Calculated properties

Within PBEsol, RP Ca5Ti4O13 (stress-free, space group Cmc21, the ideal Ruddlesden-Popper cell's axes a ≤ b, single domain at 0 K and fixed strain) (remark: the same calculation in r2SCAN+rVV10 missed its lab check; a very soft mode makes the permittivity uncertain along one axis; functionals disagree over twofold along one direction; the cell is polar, so this may be a frozen ferroelectric's response) is found to have a static dielectric constant along a of 435, a b-axis static k value of 435 and a c-axis static dielectric constant of 43.8.
RP Ba5Sn4O13 (stress-free, space group I4/mmm, the ideal Ruddlesden-Popper cell's axes a ≤ b, single domain at 0 K and fixed strain) was studied in LDA, where its static dielectric constant along a equals 20.6, its b-axis static k value equals 20.6 and its c-axis static dielectric constant equals 16.9.